Relaxed structures from a DFT study of Sn on Ga's site at the As core of the 90° Shockley partial in GaAs (F-43m)

They can include metastable forms and reference structures, such as a clean host or a free molecule. Learned potentials proposed many of the starting structures, and made any amorphous part.

The defect in the dipole's cell (As288Ga287Sn, charge -1), relaxed in r2SCAN:
576
Lattice="19.6274 -19.6999 0.0151 21.968 19.6999 -0.0305 0 0 16.0337" pbc="T T T"
As 20.435 -16.826 0.02
Ga 22.725 -15.995 0.016
As 15.678 -13.534 0.016
As 22.625 -13.538 0.011
Ga 17.998 -12.713 0.017
As 17.967 -10.251 0.011
As 10.977 -10.246 0.025
Ga 20.287 -9.437 0.008
As 20.32 -6.978 0.008
As 27.215 -6.978 -0.002
Ga 22.637 -6.156 0.004
Ga 29.522 -6.168 0.018
Ga 8.595 -6.113 0.019
Ga 15.702 -6.139 0.002
As 36.234 -3.808 0.006
As 8.504 -3.657 0.019
As 22.755 -3.696 0.002
As 29.61 -3.712 0.01
Ga 3.815 -2.865 0.02
Ga 18.187 -2.869 0
Ga 25.074 -2.87 -0.004
As 18.527 -0.425 -0.001
Ga 1.127 0.416 0.04
As 35.422 2.829 0.016
As 21.137 2.868 -0.005
As 14.357 3.001 -0.01
Ga 23.469 3.704 -0.007
Ga 37.738 3.702 -0.001
Ga 16.638 3.752 -0.002
As 30.599 6.097 0.027
As 16.709 6.187 0.004
As 23.582 6.16 -0.004
Ga 19.003 6.989 -0.003
Ga 25.913 6.973 0
Ga 32.934 6.964 0.011
As 12.133 9.413 -0.014
As 19.024 9.435 0.003
As 25.948 9.436 -0.002
Ga 14.427 10.216 0.024
Ga 21.322 10.26 -0.004
Ga 28.272 10.266 0.011
As 21.285 12.713 -0.002
As 28.246 12.729 -0.005
Ga 16.691 13.458 0
Ga 23.586 13.541 -0.009
As 23.481 15.996 -0.013
Ga 18.849 16.801 -0.009
As 3.463 -0.415 0.087
Ga 7.911 0.399 0.059
Ga 30.554 3.596 0.13
As 14.4 12.654 0.065
Ga 31.909 -2.841 0.232
Ga 13.883 0.62 0.269
As 32.543 -0.462 0.636
Ga 11.642 0.611 1.303
As 34.73 -0.63 1.812
Ga 12.177 -6.048 1.945
As 12.239 -3.567 1.852
Ga 24.311 0.421 1.935
As 10.968 2.932 1.896
Ga 8.704 7.014 1.945
As 16.978 -16.82 2.021
Ga 19.281 -15.988 2.022
As 19.169 -13.534 2.017
As 26.047 -13.504 1.99
Ga 14.466 -12.747 2.021
Ga 21.475 -12.716 2.013
As 14.464 -10.263 2.012
As 21.439 -10.261 2.009
As 28.307 -10.255 1.988
Ga 30.616 -9.499 2
Ga 9.815 -9.385 2.033
Ga 16.798 -9.435 2.017
Ga 23.741 -9.433 2.007
As 30.61 -7.074 2.006
As 16.837 -6.966 2.02
As 23.77 -6.982 2.005
As 9.828 -6.894 2.018
Ga 19.174 -6.154 2.013
Ga 26.076 -6.173 1.998
As 5.029 -3.668 2.031
As 19.299 -3.694 2.017
As 26.17 -3.719 1.995
Ga 35.108 -3.042 2.03
Ga 21.636 -2.861 2.002
Ga 28.476 -2.928 1.998
Ga 14.681 -2.809 1.979
As 28.814 -0.479 1.954
As 21.957 -0.413 1.985
Ga 17.492 0.411 2.028
Ga 39.286 0.425 1.99
As 4.241 2.872 2.004
As 17.712 2.868 2.002
As 24.626 2.869 1.988
Ga 34.126 3.562 2.021
Ga 20.015 3.697 2.001
Ga 27 3.666 2.003
Ga 6.494 3.755 1.963
Ga 13.21 3.821 1.968
As 27.087 6.138 1.999
As 34.098 6.07 2.002
As 13.269 6.239 2
As 20.126 6.152 2.001
Ga 29.438 6.944 2.036
Ga 15.572 6.988 2.008
Ga 22.435 6.985 2.001
As 15.579 9.423 2.023
As 22.473 9.442 2.002
As 29.461 9.434 2.013
Ga 17.872 10.236 2.01
Ga 24.787 10.271 2.001
As 17.835 12.679 2.014
As 24.763 12.731 1.998
Ga 20.116 13.522 2.001
Ga 27.08 13.572 2.003
As 20.008 15.975 1.992
Ga 22.287 16.815 1.988
As 21.972 19.272 1.997
Ga 32.892 -6.276 2.111
Ga 7.348 -2.79 2.066
As 15.205 -0.399 2.058
Ga 4.659 0.425 2.072
As 32.846 -3.853 2.223
As 7.04 -0.336 2.206
As 31.699 2.736 2.15
Ga 31.12 0.289 2.428
As 11.754 -0.361 3.631
Ga 11.191 -2.749 3.913
As 38.087 -0.431 3.935
Ga 27.653 0.396 3.893
Ga 35.697 0.399 3.901
Ga 9.859 3.804 3.925
As 9.847 6.235 3.941
As 20.439 -16.825 4.024
Ga 22.73 -15.995 4.025
As 15.673 -13.547 4.02
As 22.618 -13.545 4.017
Ga 17.995 -12.722 4.019
Ga 24.909 -12.721 4.009
As 10.979 -10.262 4.029
As 17.969 -10.262 4.015
As 24.865 -10.276 4.008
Ga 27.161 -9.476 3.998
Ga 13.301 -9.389 4.008
Ga 20.288 -9.443 4.012
As 20.326 -6.985 4.01
As 27.16 -7.044 4.004
As 13.321 -6.899 3.985
Ga 29.47 -6.327 4.008
Ga 22.64 -6.155 4.006
Ga 15.677 -6.11 4.022
Ga 8.674 -6 4.029
As 29.459 -3.915 3.996
As 36.243 -3.78 4.045
As 22.759 -3.7 4
As 15.772 -3.644 4.03
As 8.702 -3.493 4.032
Ga 3.786 -2.874 4.021
Ga 18.152 -2.85 4.016
Ga 25.076 -2.876 3.993
As 3.451 -0.42 4.022
As 25.344 -0.424 3.969
Ga 1.133 0.42 4.006
Ga 14.051 0.396 4.045
Ga 20.852 0.419 4.017
As 28.144 2.824 4.025
As 35.409 2.848 4.004
As 14.282 2.87 3.955
As 21.146 2.869 4.001
As 7.576 3 3.991
Ga 16.577 3.684 4
Ga 23.477 3.702 3.993
Ga 37.744 3.692 3.987
As 16.679 6.138 4.009
As 23.594 6.163 3.997
Ga 32.936 6.942 4.012
Ga 12.137 7.02 4.002
Ga 18.979 6.958 4.005
Ga 25.925 6.988 3.998
As 12.129 9.446 4.008
As 19.011 9.409 4.009
As 25.97 9.458 3.999
Ga 14.438 10.2 4.036
Ga 21.308 10.248 4.005
Ga 28.301 10.304 4.007
As 21.273 12.704 4.003
As 28.308 12.788 3.999
Ga 16.69 13.475 4.027
Ga 23.573 13.532 3.999
As 23.46 15.985 3.992
Ga 18.853 16.817 3.991
As 18.507 -0.407 4.073
Ga 30.571 3.601 4.127
As 30.593 6.094 4.069
As 14.42 12.627 4.074
Ga 31.674 -3.039 4.239
Ga 8.079 0.612 4.289
As 31.142 -0.644 4.785
Ga 10.314 0.603 5.327
As 28.833 -0.627 5.766
Ga 39.253 0.413 5.942
As 10.941 2.926 5.906
As 16.956 -16.83 6.025
Ga 19.268 -16 6.026
As 19.158 -13.544 6.026
As 26.045 -13.503 6.026
Ga 14.503 -12.708 6.024
Ga 21.466 -12.726 6.023
As 21.429 -10.27 6.02
As 28.309 -10.259 6.002
As 14.481 -10.238 6.009
Ga 30.611 -9.482 6.029
Ga 9.816 -9.394 6.032
Ga 16.812 -9.427 6.017
Ga 23.731 -9.445 6.011
As 30.603 -7.054 6.037
As 16.85 -6.967 6.01
As 23.753 -6.996 6.013
As 9.827 -6.901 6.03
Ga 19.183 -6.155 6.012
Ga 26.059 -6.205 6.01
Ga 12.173 -6.053 6.009
As 26.122 -3.76 6.009
As 5.004 -3.696 6.013
As 19.309 -3.7 6.006
As 12.227 -3.565 6.006
Ga 28.423 -3.032 5.984
Ga 21.644 -2.868 6.004
Ga 35.077 -2.946 6.025
Ga 7.31 -2.809 6.014
As 34.781 -0.482 5.954
As 21.964 -0.42 6.007
Ga 24.277 0.436 5.978
As 4.236 2.878 6.015
As 17.689 2.864 6.01
As 24.609 2.881 6.003
Ga 13.231 3.715 5.97
Ga 20.007 3.684 6.002
Ga 26.967 3.698 5.995
Ga 34.231 3.678 6.045
Ga 6.5 3.757 6.02
As 20.121 6.142 6.007
As 34.15 6.146 6.016
As 13.256 6.164 5.99
As 27.073 6.161 6.009
Ga 8.709 7.003 5.963
Ga 15.554 6.959 6.016
Ga 22.432 6.973 6.001
Ga 29.419 6.976 6.039
As 15.574 9.4 6.037
As 22.47 9.43 6.004
As 29.453 9.455 6.019
Ga 17.869 10.217 6.014
Ga 24.783 10.256 6.002
As 17.841 12.662 6.018
As 24.754 12.715 5.998
Ga 20.118 13.526 6.006
Ga 27.067 13.552 5.993
As 20.011 15.983 5.997
Ga 22.291 16.824 5.996
As 21.983 19.284 5.977
Ga 32.901 -6.291 6.092
Ga 14.636 -2.781 6.057
As 6.76 -0.399 6.092
Ga 4.483 0.416 6.054
Ga 17.313 0.42 6.07
As 32.865 -3.861 6.171
As 14.922 -0.331 6.197
As 31.902 2.819 6.154
Ga 32.541 0.429 6.471
As 10.203 -0.385 7.636
Ga 10.815 -2.772 7.913
As 25.454 -0.421 7.921
Ga 27.832 0.42 7.862
Ga 35.917 0.376 7.924
Ga 9.872 3.772 7.926
As 20.436 -16.827 8.029
Ga 22.725 -15.996 8.029
As 15.675 -13.538 8.033
As 22.624 -13.539 8.026
Ga 17.996 -12.715 8.032
Ga 24.906 -12.679 8.018
As 10.979 -10.256 8.041
As 17.965 -10.253 8.027
As 24.878 -10.236 8.017
Ga 13.311 -9.419 8.018
Ga 20.285 -9.438 8.024
Ga 27.183 -9.437 8.005
As 20.318 -6.979 8.022
As 27.201 -6.991 8.016
As 13.352 -6.944 7.992
Ga 22.635 -6.156 8.017
Ga 29.507 -6.201 8.035
Ga 8.595 -6.11 8.033
Ga 15.7 -6.141 8.018
As 36.226 -3.793 8.015
As 8.505 -3.655 8.034
As 15.827 -3.685 8.012
As 22.751 -3.697 8.014
As 29.561 -3.746 8.029
Ga 3.819 -2.865 8.031
Ga 18.185 -2.87 8.015
Ga 25.069 -2.866 8.003
As 18.522 -0.425 8.014
As 38.226 -0.442 7.981
Ga 1.135 0.416 8.033
Ga 20.84 0.42 7.995
As 35.44 2.817 8.033
As 7.63 2.879 8
As 21.135 2.868 8.01
As 28.166 2.856 7.975
As 14.357 3.001 8.007
Ga 23.466 3.705 8.006
Ga 37.751 3.702 8.014
Ga 16.638 3.752 8.016
As 30.592 6.111 8.037
As 9.841 6.205 7.962
As 16.709 6.186 8.022
As 23.578 6.161 8.01
Ga 32.936 6.949 8.024
Ga 12.138 6.98 7.992
Ga 19.004 6.986 8.014
Ga 25.908 6.977 8.014
As 12.133 9.41 8.004
As 19.026 9.43 8.019
As 25.945 9.439 8.012
Ga 14.431 10.202 8.042
Ga 21.323 10.258 8.009
Ga 28.266 10.278 8.016
As 21.288 12.711 8.006
As 28.244 12.738 8.006
Ga 16.687 13.465 8.013
Ga 23.589 13.54 8.004
As 23.485 15.995 7.994
Ga 18.85 16.794 8.004
As 3.469 -0.415 8.093
Ga 7.913 0.399 8.074
Ga 30.575 3.62 8.101
As 14.405 12.638 8.085
Ga 31.874 -3.011 8.228
Ga 13.884 0.62 8.287
As 32.425 -0.626 8.745
Ga 11.643 0.611 9.321
As 34.729 -0.593 9.831
As 12.241 -3.564 9.868
As 28.693 -0.487 9.912
Ga 24.299 0.426 9.941
As 10.968 2.932 9.913
As 16.988 -16.822 10.034
Ga 19.289 -15.988 10.036
As 19.171 -13.535 10.032
As 26.045 -13.507 10.006
Ga 14.464 -12.754 10.039
Ga 21.475 -12.717 10.028
As 14.463 -10.267 10.029
As 21.437 -10.263 10.025
As 28.305 -10.26 10.005
Ga 30.615 -9.507 10.018
Ga 9.816 -9.378 10.042
Ga 16.797 -9.437 10.034
Ga 23.738 -9.437 10.024
As 30.604 -7.082 10.027
As 16.836 -6.967 10.037
As 23.761 -6.986 10.021
As 9.828 -6.888 10.032
Ga 19.173 -6.155 10.029
Ga 26.065 -6.181 10.016
Ga 12.178 -6.045 9.96
As 5.029 -3.667 10.046
As 19.298 -3.695 10.032
As 26.147 -3.727 10.009
Ga 35.107 -3.017 10.035
Ga 21.634 -2.862 10.017
Ga 28.448 -2.944 10.024
Ga 14.682 -2.807 9.995
As 21.95 -0.413 9.997
Ga 17.496 0.411 10.047
Ga 39.33 0.431 9.966
As 4.238 2.871 10.019
As 17.713 2.868 10.02
As 24.627 2.872 9.999
Ga 34.132 3.53 10.042
Ga 20.016 3.695 10.019
Ga 27.002 3.669 10.012
Ga 6.492 3.753 9.979
Ga 13.21 3.821 9.986
As 27.083 6.144 10.009
As 34.097 6.051 10.021
As 13.269 6.239 10.019
As 20.127 6.15 10.019
Ga 8.703 7.01 9.962
Ga 15.573 6.986 10.028
Ga 22.436 6.984 10.018
Ga 29.421 6.983 10.028
As 15.58 9.421 10.046
As 22.473 9.442 10.018
As 29.455 9.461 10.017
Ga 17.873 10.232 10.022
Ga 24.788 10.271 10.017
As 17.84 12.676 10.02
As 24.764 12.731 10.014
Ga 20.125 13.511 10.011
Ga 27.08 13.573 10.018
As 20.024 15.961 9.995
Ga 22.298 16.81 9.996
As 22.002 19.269 9.992
Ga 32.893 -6.307 10.132
Ga 7.348 -2.789 10.082
As 15.207 -0.398 10.076
Ga 4.658 0.424 10.085
As 31.661 2.747 10.15
As 32.86 -3.881 10.245
As 7.04 -0.336 10.221
Ga 30.929 0.338 10.416
As 11.754 -0.36 11.65
Ga 11.191 -2.748 11.93
As 38.235 -0.46 11.934
Ga 27.619 0.409 11.909
Ga 9.857 3.804 11.943
As 20.438 -16.827 12.041
Ga 22.73 -15.998 12.042
As 15.68 -13.543 12.038
As 22.616 -13.548 12.034
Ga 18.001 -12.719 12.035
Ga 24.907 -12.726 12.026
As 17.971 -10.259 12.033
As 24.86 -10.282 12.025
As 10.982 -10.246 12.04
Ga 27.155 -9.485 12.015
Ga 13.305 -9.38 12.022
Ga 20.289 -9.442 12.029
As 27.145 -7.056 12.021
As 20.324 -6.984 12.027
As 13.324 -6.892 12
Ga 29.453 -6.341 12.029
Ga 22.637 -6.156 12.024
Ga 15.68 -6.106 12.038
Ga 8.674 -5.998 12.045
As 29.434 -3.934 12.019
As 36.265 -3.786 12.034
As 22.753 -3.7 12.018
As 15.775 -3.641 12.047
As 8.701 -3.491 12.05
Ga 3.789 -2.877 12.039
Ga 25.068 -2.876 12.014
Ga 18.157 -2.849 12.034
As 3.455 -0.421 12.038
As 25.318 -0.419 11.979
Ga 1.139 0.419 12.018
Ga 20.862 0.418 12.039
Ga 35.908 0.357 11.974
As 28.15 2.839 12.034
As 35.428 2.825 12.041
As 14.283 2.87 11.973
As 21.15 2.869 12.019
As 7.574 2.999 12.008
Ga 16.577 3.683 12.018
Ga 23.482 3.699 12.011
Ga 37.761 3.695 12.007
As 16.68 6.138 12.029
As 9.846 6.235 11.959
As 23.596 6.162 12.016
As 30.576 6.17 12.05
Ga 12.136 7.021 12.02
Ga 18.98 6.958 12.022
Ga 25.927 6.987 12.015
Ga 32.938 6.963 12.016
As 12.129 9.447 12.027
As 19.012 9.41 12.025
As 25.97 9.458 12.017
Ga 21.31 10.247 12.023
Ga 28.299 10.307 12.025
As 21.275 12.701 12.02
As 28.306 12.79 12.017
Ga 16.698 13.471 12.029
Ga 23.575 13.53 12.015
As 23.462 15.984 12.008
Ga 18.889 16.783 12.004
As 18.515 -0.406 12.092
Ga 14.051 0.396 12.063
Ga 30.561 3.71 12.125
Ga 14.438 10.205 12.058
As 14.423 12.633 12.104
Ga 31.656 -3.078 12.237
Ga 8.074 0.611 12.308
As 30.988 -0.715 12.703
Sn 32.96 0.895 12.921
Ga 10.311 0.602 13.345
As 28.742 -0.644 13.804
As 10.94 2.925 13.923
As 16.963 -16.831 14.049
Ga 19.272 -16.001 14.048
As 19.16 -13.544 14.044
As 26.045 -13.503 14.044
Ga 14.525 -12.68 14.041
Ga 21.467 -12.727 14.04
As 21.427 -10.272 14.037
As 28.31 -10.257 14.019
As 14.492 -10.217 14.025
Ga 30.611 -9.473 14.048
Ga 9.816 -9.389 14.048
Ga 16.821 -9.415 14.035
Ga 23.728 -9.45 14.029
As 16.855 -6.958 14.028
As 23.746 -7.003 14.031
As 9.827 -6.898 14.047
Ga 19.188 -6.15 14.031
Ga 26.049 -6.215 14.03
Ga 12.174 -6.05 14.025
As 26.105 -3.775 14.029
As 5.002 -3.698 14.035
As 19.313 -3.696 14.025
As 12.227 -3.563 14.023
Ga 28.402 -3.051 14.021
Ga 35.109 -2.995 14.025
Ga 21.648 -2.866 14.026
Ga 7.308 -2.809 14.033
As 34.922 -0.551 14.005
As 21.977 -0.42 14.033
Ga 24.295 0.434 14.014
Ga 39.298 0.416 13.984
As 4.234 2.877 14.035
As 17.692 2.864 14.028
As 24.614 2.88 14.024
Ga 13.23 3.715 13.986
Ga 20.01 3.685 14.02
Ga 26.973 3.693 14.011
Ga 6.498 3.757 14.038
As 20.122 6.144 14.025
As 13.256 6.164 14.007
As 27.076 6.158 14.028
As 34.168 6.212 14.03
Ga 8.709 7.005 13.981
Ga 15.553 6.961 14.034
Ga 22.435 6.973 14.02
As 22.47 9.431 14.024
As 29.454 9.456 14.04
Ga 17.869 10.22 14.029
Ga 24.785 10.256 14.022
As 17.842 12.663 14.031
As 24.753 12.715 14.018
Ga 20.121 13.519 14.027
Ga 27.067 13.549 14.015
As 20.02 15.973 14.026
Ga 22.298 16.821 14.016
As 22.012 19.283 14.001
As 30.606 -7.045 14.054
Ga 32.894 -6.248 14.112
Ga 14.638 -2.78 14.074
As 6.755 -0.4 14.113
Ga 4.476 0.415 14.077
Ga 17.318 0.419 14.088
As 31.85 2.976 14.128
Ga 34.225 3.766 14.077
Ga 29.419 6.978 14.062
As 15.574 9.403 14.056
As 32.857 -3.815 14.203
As 14.926 -0.33 14.214
As 10.2 -0.386 15.653
Ga 10.814 -2.773 15.93
Ga 27.877 0.403 15.94
Ga 9.872 3.773 15.943
Ga 24.908 -12.675 16.035
As 24.883 -10.232 16.034
Ga 13.313 -9.414 16.035
Ga 27.188 -9.426 16.022
As 13.353 -6.94 16.009
As 15.828 -3.683 16.029
As 25.482 -0.427 15.962
As 38.243 -0.433 16.003
Ga 20.846 0.419 16.016
Ga 35.933 0.392 15.987
As 28.16 2.845 16.003
As 7.63 2.88 16.018
As 9.841 6.206 15.979
Ga 12.138 6.983 16.009
